Computed values

At the r2SCAN level, Ti3Co2Ga3 (P-62m) shows a compression modulus of 145 GPa.